PBE+U run on tetragonal MgMn2O4 finished: largest atomic moment = 3.37 μB, magnetisation = 0.00 T, lead of parallel spins over the best other order = -39 meV per magnetic atom; vs measured: MgMn2O4 (phase not stated): saturation moment per atom = 0.029 μB (4.2 K, approximate)
r2SCAN run on LuRu2In (Fm-3m) (remark: the magnetic order is undecided) finished: largest atomic moment = 0.24 μB, magnetisation = 0.09 T, size of the spin polarisation at Fermi level = 20 %, lead of parallel spins over the best other order = 2 meV per magnetic atom
r²SCAN+U run on KBiV2O6 (I4mm) finished: largest atomic moment = 0.71 μB, magnetisation = 0.00 T, lead of parallel spins over the best other order = -9 meV per magnetic atom
r2SCAN run on GdBeB (P-6m2) finished: largest atomic moment = 7.14 μB, magnetisation = 1.97 T, size of the spin polarisation at Fermi level = 28 %, lead of parallel spins over the best other order = 102 meV per magnetic atom